Relaxed structures from a DFT study of the As vacancy at the Ga core of the perfect 60° dislocation in GaAs (F-43m)

They can include metastable forms and reference structures, such as a clean host or a free molecule. Learned potentials proposed many of the starting structures, and made any amorphous part.

The defect in the dipole's cell (As287Ga288, charge +3), relaxed in r2SCAN:
575
Lattice="18.9511 -19.7375 -0.8986 22.6495 19.7375 0.508 0 0 16.0337" pbc="T T T"
As 24.859 -0.411 -0.209
Ga 27.109 0.472 -0.217
As 23.03 -3.694 0.012
Ga 18.337 -2.877 -0.01
Ga 25.342 -2.853 0.022
Ga 23.194 -6.161 0.14
As 16.093 -3.751 0.078
As 20.636 -16.863 0.212
Ga 23.019 -16.024 0.207
As 23.189 -13.557 0.237
As 25.609 -10.271 0.231
Ga 20.937 -9.447 0.221
As 20.884 -6.983 0.16
As 27.96 -6.914 0.208
Ga 16.27 -6.195 0.218
As 30.336 -3.429 0.192
Ga 16.117 -16.036 0.267
As 16.277 -13.581 0.328
Ga 25.554 -12.763 0.253
Ga 18.584 -12.739 0.265
As 18.63 -10.281 0.267
Ga 27.955 -9.437 0.274
Ga 30.298 -5.991 0.278
Ga 14.069 -9.488 0.383
As 14.009 -7.063 0.385
Ga 11.643 -3.01 0.405
As 11.133 -0.639 0.38
As 11.773 -10.294 0.509
Ga 32.855 -2.749 0.497
Ga 9.477 -6.366 0.619
As 7.164 -7.051 0.725
As 40.413 -0.438 0.668
Ga 35.859 0.432 0.714
As 9.47 -3.986 0.75
As 33.431 -0.317 0.773
As 36.447 2.858 0.845
Ga 5.17 -2.855 0.879
Ga 1.186 0.438 1.049
Ga 32.346 4.026 0.987
Ga 34.446 7.036 0.956
As 5.702 -0.439 1.074
Ga 8.126 0.337 1.069
As 8.817 2.746 1.139
As 32.084 6.371 1.051
Ga 29.815 10.281 1.166
Ga 11.355 3.454 1.268
As 11.314 6.003 1.253
Ga 13.65 6.923 1.33
Ga 27.558 7.06 1.279
As 13.657 9.444 1.278
As 27.529 9.481 1.267
Ga 25.332 13.583 1.342
As 18.405 6.15 1.412
As 25.307 6.192 1.362
Ga 20.709 6.981 1.41
As 20.668 9.443 1.379
Ga 16 10.269 1.351
Ga 22.97 10.281 1.355
As 23.028 12.738 1.382
As 16.063 12.758 1.357
Ga 18.421 13.554 1.397
As 25.505 16.036 1.424
As 14.443 -0.537 1.546
As 16.255 2.835 1.467
As 23.225 2.857 1.522
Ga 18.56 3.685 1.5
Ga 25.455 3.756 1.483
As 18.616 16.019 1.461
Ga 20.989 16.86 1.467
Ga 16.678 0.389 1.67
Ga 23.628 0.417 1.746
As 21.367 -0.438 1.753
As 28.421 -0.185 1.818
As 19.52 -3.711 2.017
Ga 21.803 -2.879 1.983
As 26.651 -3.589 2.066
Ga 14.929 -2.92 2.062
Ga 29.006 -2.666 2.127
Ga 19.529 -16.022 2.222
Ga 22.045 -12.727 2.24
As 22.104 -10.258 2.228
Ga 24.437 -9.436 2.223
As 17.425 -7.007 2.224
As 24.411 -6.951 2.16
Ga 19.707 -6.167 2.154
Ga 26.743 -6.093 2.185
As 17.188 -16.886 2.26
As 19.712 -13.562 2.263
Ga 15.193 -12.716 2.342
As 29.119 -10.317 2.295
Ga 17.492 -9.454 2.273
As 31.476 -6.887 2.309
Ga 30.101 1.561 2.296
As 15.205 -10.286 2.374
Ga 12.871 -6.267 2.406
As 12.742 -3.854 2.391
Ga 10.635 -9.53 2.542
Ga 33.852 -6.123 2.455
As 34.004 -3.637 2.508
As 10.611 -7.131 2.596
Ga 36.437 -2.87 2.569
As 36.946 -0.435 2.692
Ga 39.333 0.417 2.677
Ga 32.407 0.787 2.747
Ga 6.074 -6.208 2.753
Ga 8.46 -3.088 2.794
As 6.16 -3.779 2.861
Ga 35.475 3.827 2.852
As 35.544 6.237 2.946
As 2.263 -0.417 3.048
As 33.165 3.103 3
Ga 28.884 3.692 3.004
As 9.042 -0.723 3.096
Ga 4.641 0.438 3.076
As 5.198 2.864 3.108
Ga 7.649 3.624 3.138
Ga 30.97 7.101 3.109
As 30.959 9.501 3.145
As 7.759 6.114 3.162
As 28.755 6.144 3.174
Ga 10.139 6.891 3.236
As 12.667 2.708 3.312
Ga 12.488 10.318 3.26
Ga 26.396 10.296 3.284
As 26.429 12.732 3.33
Ga 13.146 0.243 3.43
Ga 14.989 3.638 3.428
As 14.878 6.122 3.358
As 21.88 6.157 3.419
Ga 17.205 6.965 3.403
Ga 24.154 7.009 3.372
As 17.179 9.442 3.365
As 24.112 9.457 3.351
Ga 19.506 10.262 3.383
As 19.571 12.729 3.4
Ga 21.898 13.563 3.394
Ga 24.43 16.886 3.441
As 19.769 2.856 3.53
As 26.632 2.922 3.457
Ga 22.045 3.7 3.508
As 22.096 16.022 3.462
As 17.899 -0.442 3.72
Ga 20.165 0.409 3.718
Ga 27.021 0.492 3.71
As 24.812 -0.44 3.792
As 23.02 -3.707 4.017
Ga 18.338 -2.876 3.997
Ga 25.33 -2.869 4.024
Ga 23.189 -6.171 4.146
As 16.093 -3.748 4.086
As 20.636 -16.862 4.219
Ga 23.018 -16.024 4.214
As 23.189 -13.557 4.244
As 25.61 -10.27 4.238
Ga 20.934 -9.452 4.228
As 20.879 -6.989 4.166
As 27.962 -6.911 4.214
Ga 16.272 -6.19 4.226
As 30.341 -3.423 4.201
Ga 16.103 -16.037 4.269
As 16.272 -13.582 4.334
Ga 25.555 -12.762 4.259
Ga 18.58 -12.742 4.272
As 18.627 -10.284 4.274
Ga 27.956 -9.435 4.277
Ga 30.301 -5.986 4.279
Ga 14.074 -9.478 4.393
As 14.013 -7.056 4.394
Ga 11.642 -3.014 4.413
As 11.133 -0.642 4.388
As 11.787 -10.287 4.523
Ga 32.857 -2.723 4.498
Ga 9.475 -6.371 4.627
As 7.161 -7.059 4.732
As 40.412 -0.437 4.672
As 33.421 -0.28 4.7
Ga 35.853 0.442 4.685
As 9.469 -3.99 4.757
As 36.431 2.865 4.84
Ga 5.17 -2.855 4.887
Ga 32.103 3.977 5.042
Ga 34.445 7.048 4.977
As 5.702 -0.439 5.082
Ga 8.126 0.337 5.077
Ga 1.185 0.439 5.055
As 8.818 2.746 5.148
As 32.132 6.36 5.076
As 29.883 3.072 5.168
Ga 27.587 6.993 5.203
As 27.539 9.433 5.242
Ga 29.811 10.271 5.171
Ga 11.356 3.455 5.278
As 11.314 6.003 5.261
Ga 13.651 6.923 5.338
As 13.657 9.444 5.285
Ga 25.332 13.583 5.348
Ga 25.454 3.744 5.436
As 18.405 6.15 5.422
As 25.314 6.182 5.365
Ga 20.709 6.98 5.418
As 20.668 9.442 5.388
Ga 16 10.269 5.36
Ga 22.97 10.28 5.362
As 23.028 12.738 5.39
As 16.063 12.759 5.363
Ga 18.421 13.554 5.405
As 25.505 16.036 5.432
As 16.254 2.835 5.476
As 23.218 2.856 5.525
Ga 18.558 3.685 5.509
As 18.616 16.021 5.467
Ga 20.988 16.861 5.474
As 14.444 -0.535 5.555
Ga 16.678 0.389 5.678
As 21.361 -0.441 5.765
As 28.262 -0.365 5.781
Ga 23.62 0.416 5.753
As 19.517 -3.714 6.024
Ga 21.8 -2.882 5.99
As 26.604 -3.66 6.073
Ga 14.929 -2.918 6.071
Ga 28.948 -2.77 6.134
Ga 30.259 0.88 6.123
Ga 19.523 -16.025 6.227
Ga 22.04 -12.735 6.248
As 22.095 -10.269 6.236
Ga 24.427 -9.455 6.232
As 17.423 -7.01 6.231
As 24.391 -6.978 6.167
Ga 19.705 -6.17 6.161
Ga 26.719 -6.14 6.195
As 17.181 -16.885 6.263
As 19.708 -13.566 6.27
As 29.118 -10.316 6.301
Ga 17.489 -9.459 6.282
As 31.476 -6.884 6.314
Ga 15.184 -12.729 6.352
As 15.203 -10.294 6.382
Ga 12.874 -6.261 6.415
As 12.743 -3.85 6.401
Ga 10.641 -9.518 6.548
Ga 33.851 -6.116 6.458
As 34.007 -3.626 6.504
As 10.615 -7.121 6.606
Ga 36.44 -2.861 6.574
As 36.935 -0.425 6.68
Ga 39.324 0.418 6.677
Ga 6.074 -6.211 6.758
Ga 8.461 -3.09 6.801
Ga 32.564 0.714 6.808
As 6.16 -3.78 6.867
Ga 35.452 3.79 6.872
As 33.164 3.074 6.99
As 35.541 6.21 6.954
As 9.042 -0.723 7.103
As 2.261 -0.416 7.055
Ga 4.639 0.438 7.083
As 5.196 2.864 7.116
Ga 7.647 3.624 7.145
Ga 30.996 7.118 7.099
Ga 28.735 3.886 7.2
As 7.758 6.115 7.17
As 28.724 6.291 7.224
Ga 10.138 6.892 7.243
As 30.965 9.517 7.155
As 12.67 2.71 7.322
Ga 12.487 10.32 7.267
Ga 26.405 10.273 7.265
As 26.433 12.717 7.327
Ga 13.148 0.246 7.44
Ga 14.993 3.639 7.439
As 14.88 6.123 7.367
As 21.885 6.156 7.426
Ga 17.207 6.964 7.412
Ga 24.162 7.006 7.373
As 17.18 9.442 7.373
As 24.115 9.453 7.356
Ga 19.507 10.262 7.392
As 19.571 12.729 7.408
Ga 21.898 13.563 7.402
Ga 24.429 16.887 7.448
As 19.77 2.855 7.54
As 26.582 2.893 7.452
Ga 22.046 3.7 7.513
As 22.095 16.023 7.47
As 17.897 -0.442 7.731
Ga 20.162 0.408 7.728
Ga 27.04 0.474 7.737
As 24.816 -0.443 7.797
As 23.012 -3.713 8.026
Ga 18.337 -2.876 8.006
Ga 25.322 -2.88 8.032
As 16.093 -3.748 8.095
As 20.629 -16.863 8.227
Ga 23.014 -16.026 8.223
As 25.607 -10.276 8.247
Ga 20.932 -9.455 8.237
As 20.875 -6.992 8.176
As 27.958 -6.925 8.223
Ga 16.272 -6.19 8.234
Ga 23.185 -6.177 8.155
As 30.335 -3.442 8.207
Ga 16.114 -16.038 8.284
As 16.277 -13.583 8.343
As 23.186 -13.56 8.253
Ga 25.552 -12.767 8.268
Ga 18.582 -12.743 8.281
As 18.626 -10.285 8.283
Ga 27.954 -9.444 8.288
Ga 30.3 -6 8.29
Ga 14.075 -9.478 8.4
As 14.014 -7.056 8.402
Ga 11.644 -3.009 8.423
As 11.133 -0.638 8.397
As 11.789 -10.287 8.528
Ga 32.87 -2.753 8.511
Ga 9.477 -6.364 8.636
As 7.164 -7.047 8.741
As 40.407 -0.434 8.676
Ga 35.907 0.437 8.714
As 9.47 -3.984 8.767
As 33.506 -0.332 8.759
Ga 5.169 -2.855 8.893
As 36.452 2.863 8.854
Ga 32.138 3.966 9.021
Ga 34.448 7.046 8.976
As 5.7 -0.439 9.089
Ga 8.125 0.337 9.084
Ga 1.181 0.438 9.062
As 32.135 6.353 9.074
As 8.817 2.746 9.155
As 29.908 3.094 9.171
Ga 27.56 7.068 9.243
Ga 29.816 10.285 9.177
Ga 11.355 3.456 9.285
As 11.314 6.004 9.269
Ga 13.65 6.924 9.346
As 13.657 9.444 9.292
As 27.528 9.487 9.269
Ga 25.335 13.577 9.347
Ga 25.442 3.739 9.449
As 18.409 6.151 9.432
As 25.314 6.182 9.374
Ga 20.715 6.979 9.426
As 20.672 9.442 9.396
Ga 16 10.272 9.365
Ga 22.975 10.279 9.368
As 23.029 12.736 9.397
As 16.062 12.762 9.367
Ga 18.42 13.557 9.412
As 25.506 16.032 9.436
As 16.262 2.838 9.489
As 23.212 2.852 9.538
Ga 18.57 3.686 9.524
As 18.616 16.024 9.473
Ga 20.988 16.863 9.481
As 14.447 -0.533 9.565
Ga 16.681 0.391 9.69
As 21.361 -0.443 9.773
As 28.268 -0.374 9.794
Ga 23.621 0.411 9.758
As 19.515 -3.715 10.034
Ga 21.798 -2.885 10
As 26.602 -3.666 10.081
Ga 14.932 -2.916 10.08
Ga 28.948 -2.788 10.14
Ga 30.266 0.877 10.074
Ga 19.525 -16.026 10.241
As 22.093 -10.27 10.245
Ga 24.425 -9.457 10.241
As 17.422 -7.011 10.24
As 24.389 -6.98 10.177
Ga 19.704 -6.171 10.171
Ga 26.718 -6.146 10.203
As 17.184 -16.885 10.28
As 19.707 -13.567 10.281
Ga 22.039 -12.736 10.258
As 29.118 -10.321 10.312
Ga 17.489 -9.459 10.291
As 31.476 -6.894 10.325
Ga 15.188 -12.729 10.359
As 15.204 -10.294 10.39
Ga 12.876 -6.26 10.422
As 12.745 -3.848 10.409
Ga 33.852 -6.132 10.47
As 34.013 -3.647 10.521
Ga 10.646 -9.516 10.551
As 10.617 -7.119 10.614
Ga 36.445 -2.87 10.586
As 36.964 -0.436 10.708
Ga 39.342 0.416 10.696
Ga 6.075 -6.202 10.766
Ga 8.461 -3.085 10.809
Ga 32.565 0.711 10.801
As 6.16 -3.774 10.876
Ga 35.461 3.788 10.877
As 33.172 3.07 10.99
As 35.545 6.209 10.956
As 9.043 -0.72 11.112
As 2.257 -0.418 11.063
Ga 4.636 0.436 11.091
As 5.195 2.862 11.124
Ga 30.999 7.125 11.087
Ga 7.647 3.622 11.154
Ga 28.754 3.906 11.173
As 7.757 6.112 11.179
As 28.724 6.31 11.235
As 30.97 9.522 11.159
As 12.669 2.712 11.329
Ga 10.137 6.889 11.252
Ga 12.487 10.314 11.277
Ga 26.393 10.305 11.285
As 26.429 12.74 11.343
Ga 13.147 0.247 11.447
Ga 14.991 3.64 11.446
As 14.879 6.125 11.375
As 21.888 6.156 11.439
Ga 17.206 6.967 11.419
Ga 24.164 7.004 11.382
As 17.179 9.445 11.38
As 24.115 9.454 11.368
Ga 19.507 10.264 11.398
As 19.571 12.732 11.415
Ga 21.899 13.565 11.409
As 26.605 2.903 11.461
Ga 22.07 3.702 11.538
As 22.095 16.025 11.478
Ga 24.43 16.883 11.455
As 19.789 2.858 11.559
As 17.904 -0.439 11.741
Ga 20.172 0.41 11.742
Ga 27.041 0.481 11.745
As 24.821 -0.442 11.803
As 23.014 -3.71 12.036
Ga 18.34 -2.874 12.016
Ga 25.325 -2.88 12.042
As 16.096 -3.747 12.104
As 20.636 -16.865 12.237
Ga 23.018 -16.027 12.232
Ga 20.932 -9.454 12.247
As 20.875 -6.991 12.185
As 27.958 -6.925 12.232
Ga 16.274 -6.189 12.244
Ga 23.185 -6.175 12.164
As 30.336 -3.448 12.213
Ga 16.111 -16.037 12.299
As 23.187 -13.56 12.262
Ga 25.553 -12.767 12.277
Ga 18.581 -12.742 12.291
As 18.625 -10.285 12.292
As 25.607 -10.276 12.256
Ga 27.954 -9.444 12.297
Ga 30.3 -6.004 12.298
As 16.274 -13.583 12.353
Ga 14.078 -9.477 12.407
As 14.016 -7.055 12.411
Ga 11.645 -3.007 12.431
As 11.134 -0.636 12.406
As 11.791 -10.284 12.534
Ga 32.869 -2.763 12.518
Ga 9.479 -6.361 12.642
As 7.165 -7.041 12.748
As 40.41 -0.437 12.697
Ga 35.904 0.432 12.722
As 9.471 -3.981 12.775
As 33.5 -0.339 12.757
Ga 5.169 -2.854 12.904
As 36.441 2.86 12.869
Ga 32.146 3.983 13.005
Ga 34.461 7.05 12.976
As 5.701 -0.439 13.098
Ga 8.125 0.338 13.093
Ga 1.184 0.436 13.076
As 32.144 6.364 13.063
As 8.817 2.746 13.165
As 29.928 3.075 13.168
Ga 27.553 7.096 13.236
Ga 29.82 10.292 13.18
Ga 11.355 3.455 13.294
As 11.314 6.004 13.278
As 13.657 9.444 13.303
As 27.528 9.509 13.281
As 18.406 6.152 13.438
As 25.321 6.189 13.392
Ga 13.65 6.924 13.355
Ga 20.711 6.982 13.435
As 20.669 9.444 13.404
Ga 16 10.269 13.376
Ga 22.971 10.282 13.377
As 23.028 12.739 13.406
As 16.063 12.758 13.382
Ga 18.421 13.555 13.423
Ga 25.332 13.584 13.366
As 25.505 16.037 13.448
As 16.257 2.837 13.494
Ga 18.562 3.687 13.528
Ga 25.502 3.748 13.479
As 18.617 16.021 13.488
Ga 20.989 16.861 13.492
As 14.445 -0.533 13.572
As 23.26 2.861 13.57
Ga 16.679 0.391 13.696
As 21.381 -0.433 13.786
As 28.252 -0.382 13.802
Ga 23.648 0.417 13.778
As 19.522 -3.71 14.044
Ga 21.806 -2.877 14.012
As 26.604 -3.662 14.092
Ga 14.931 -2.916 14.088
Ga 28.952 -2.791 14.146
Ga 30.253 0.844 14.089
Ga 19.529 -16.026 14.247
Ga 24.427 -9.454 14.249
As 17.424 -7.01 14.25
As 24.391 -6.977 14.185
Ga 19.707 -6.168 14.181
Ga 26.718 -6.142 14.211
As 17.189 -16.888 14.287
As 19.709 -13.566 14.289
Ga 22.041 -12.734 14.266
As 22.095 -10.268 14.254
As 29.118 -10.317 14.322
Ga 17.489 -9.459 14.301
As 31.475 -6.886 14.338
Ga 15.186 -12.73 14.371
As 15.201 -10.296 14.399
Ga 12.878 -6.258 14.43
As 12.745 -3.847 14.417
Ga 33.852 -6.126 14.482
As 34.009 -3.639 14.537
Ga 10.649 -9.508 14.556
As 10.618 -7.114 14.621
Ga 36.441 -2.867 14.597
As 36.938 -0.431 14.731
Ga 39.328 0.416 14.71
Ga 6.075 -6.206 14.778
Ga 8.461 -3.087 14.819
Ga 32.547 0.663 14.806
As 6.16 -3.777 14.886
Ga 35.462 3.79 14.9
As 33.141 3.038 14.975
Ga 28.674 4.044 14.976
As 35.535 6.208 14.966
As 9.042 -0.722 15.121
As 2.263 -0.418 15.074
Ga 4.641 0.438 15.101
As 5.198 2.864 15.134
Ga 31.025 7.15 15.068
Ga 7.648 3.624 15.163
As 7.758 6.114 15.188
As 30.972 9.539 15.167
As 12.668 2.709 15.337
As 28.736 6.383 15.262
Ga 10.138 6.891 15.262
Ga 12.487 10.318 15.287
Ga 26.394 10.296 15.31
As 14.878 6.123 15.383
As 21.883 6.158 15.445
Ga 17.205 6.966 15.428
Ga 24.157 7.012 15.395
As 17.179 9.443 15.39
As 24.111 9.458 15.376
Ga 19.506 10.262 15.408
As 19.571 12.729 15.425
As 26.429 12.733 15.356
Ga 21.898 13.564 15.419
Ga 13.147 0.245 15.455
Ga 14.989 3.639 15.453
Ga 22.053 3.703 15.54
As 22.096 16.022 15.488
Ga 24.43 16.886 15.466
As 19.776 2.857 15.556
As 26.685 2.905 15.551
As 17.9 -0.442 15.746
Ga 20.165 0.409 15.745
